Calculated properties

Mg-Sc-Ru compound Mg3Sc2Ru (No. 123) | GGA-PBEsol (remark: without LO-TO splitting) | top optical phonon: 292 cm-1
Mg2BeHgZn2Te6 (No. 5) | PET-OMat-S (machine-learned potential) | volume: 30.9 Å³/atom
Mg2HgZn3Se6 (P3m1) | r²SCAN | energy of formation: -0.93 eV/atom
BeCN2 (I-4m2), +1% uniaxial strain along [001] | r²SCAN | mean transverse strain: -0.350 %
Pb5Si3 (Amm2) | GGA-PBEsol | energy of formation: 0.40 eV/atom
ordered Ga0.8Al0.2P0.4As0.6 (No. 160), (0001)-plane biaxial strain: +1.5% | SevenNet-l3i5 (machine-learned potential) (remark: without LO-TO splitting) | top optical phonon: 366 cm-1
ordered Ta0.25Nb0.75C (No. 221) | r²SCAN | energy of formation: -0.70 eV/atom
Ni-Pt-Cu compound NiPtCu8 (No. 10) | SevenNet-l3i5 (machine-learned potential) | shear modulus (Hill average): 48.17 GPa | Young's modulus (Hill average): 131.3 GPa | Poisson's ratio (Hill average): 0.363 | longitudinal speed of sound in a polycrystal: 4.640 km/s | transverse speed of sound in a polycrystal: 2.153 km/s | elastic Debye temperature: 313.8 K
ordered Zr0.5Ti0.5Ni3 (No. 65) | r²SCAN | volume: 12.2 Å³/atom
Ca-Pt-Au compound CaPtAu2 (No. 123) | optPBE-vdW | elastic Debye temperature: 190.2 K
calcium aluminum sulfide (CaAl2S4) (No. 166), +3% [1-100]/[0001] shear strain | HSE06+D3 | lowest optical phonon at the zone centre (negative if imaginary): 52.23 cm⁻¹
MoSiGe (P3212) | r²SCAN (remark: without LO-TO splitting) | top optical phonon: 356 cm-1